First-principles data

Crystal, Symmetry, System, Theory, Remark, Result
amorphous SiO2 with 4.1 OH per nm², -, "surface Si atom (bonded to 3 O, and to O of the adsorbate; 1.7 Å below the adsorbate-free surface's top heavy atom) beside intact adsorbed OH, coverage 0.69 per nm²", r²SCAN+rVV10, "one small patch, and a learned potential made the glass; the surface is metastable, as it has a lower form; a bond of the surface opens", shortest bond length Si-O 1.62 Å; longest bond length Si-O 1.64 Å; bond length Si-O (to the adsorbate) 1.60 Å
reaction H2* → 2 H* on Ru(10-15) precovered with 2.4 PhEt per nm², -, "1.69 nm² cell, PhEt: ethylbenzene", optB88-vdW//rev-vdW-DF2, "the same calculation in rev-vdW-DF2 missed its lab check on clean surfaces' barriers; getting through the layer probably has a higher barrier; no saddle, as the path falls straight to the products", energy of the proposed path's top above the separately adsorbed products 1.24 eV; energy of the proposed path's top relative to the gas-phase reactant 0.08 eV
perovskite BaZrO3 supercell of 8 formula units with 1 Zr replaced by Zn and 1 O removed, -, "most favorable arrangement found, cell and ions relaxed, space group Cm (No. 8), referred to pseudo-cubic axes a ≤ b ≤ c", GGA-PBEsol, not checked against measurements, lattice constant a 4.161 Å; lattice constant b 4.161 Å; lattice constant c 4.174 Å; volume per formula unit 72.27 Å³; mean bond angle at the anions that join octahedra 170.6 degrees; largest deviation of a cell angle from 90° 0.1 degrees
hydroxylated (-111)-oriented monoclinic HfO2 surface with 2.3 × 10¹⁴ terminal and 2.3 × 10¹⁴ bridging OH per cm², -, "band of the antisymmetric C-F stretch of CF bonded to C and two F (the higher in wavenumber of 2 such; one mode per cell) at the reacting site after the step OH* + CF3COOH → O2CCF3* + H2O, simulation cell of 1.3 nm²", rev-vdW-DF2, not checked against measurements; the product may have lower forms, "infrared intensity (per cell, field normal to the surface) 190 km/mol"
C, Fd-3m, "Be on C's site next to Si on C's site, in its lowest form at each charge", HSE06, the pair may not be bound, "lowest principal value of the elastic dipole (positive if it expands the crystal) (charge -2, Fermi level at the valence band top) 34.9 eV; middle principal value of the elastic dipole (positive if it expands the crystal) (charge -2, Fermi level at the valence band top) 37.6 eV; highest principal value of the elastic dipole (positive if it expands the crystal) (charge -2, Fermi level at the valence band top) 37.6 eV"
"one N guest atom on a free-standing graphene sheet with a one-ring, six-atom pore whose 6 pore-edge carbons each hold one H", -, at the maximum of the minimum-energy path through the sheet, r²SCAN+rVV10, bonds of the sheet break open, net spin moment 1 μB
C2/m β-Ga2O3 with 4.17% P-for-Ga substitution (1.6×10²¹ dopants per cm³), -, "dopants: neutral and periodic, site neighbors: 4 O, lattice: undoped r2SCAN, site symmetry: m, SOC: off", TASK on r²SCAN geometries, "not checked against measurements; another form is close in energy, and other methods may prefer it; one dopant per cell can't show mixed charge states", number of free carriers per dopant in the host's bands 0.00
complexation reaction [MoO(OH)3(H2O)] + C2H2O4 ⇌ [MoO(C2O4)(OH)(H2O)2] + H2O in aqueous medium, -, "ligand, in any protonation state: oxalate", LC-ωPBE-D3(BJ)/SMD//B3LYP-D4 with no outer waters, "not checked against measurements, and ωB97M-V/SMD's mean absolute error on binding constants is 9.3 log units", log10 of the equilibrium constant at 25 °C 8.7